Calculated properties

Ca₂AuGe (#11); DFT-r2SCAN; optical absorption per unit volume of a small spherical particle in water between 400 and 700 nm 25 μm²/μm³; optical absorption per unit volume of a small spherical particle in water between 700 and 1350 nm 4.9 μm²/μm³
CsV2WO8 (P-3m1); r2SCAN+U; optical absorption per unit volume of a small spherical particle in water between 400 and 700 nm 2.2 μm²/μm³; optical absorption per unit volume of a small spherical particle in water between 700 and 1350 nm 9.6 μm²/μm³